Computed values

formula & space group & functional & electron effective mass m* [mₑ] \\
\hline
MgGa₂SnN₄ & Pmn2₁, no. 31 & r2SCAN, without spin-orbit coupling, over all directions & 0.18 \\
InSbTe₃ & R3m, no. 160 & r2SCAN+rVV10, without spin-orbit coupling, over all directions & 0.21 \\
InGeSe & R3̄m, no. 166 & r2SCAN+rVV10, without spin-orbit coupling, over all directions & 0.07 \\
Tl₂SnP₂S₆ & P3̄m1, no. 164 & HSE06 with spin-orbit coupling where it matters & 0.30 \\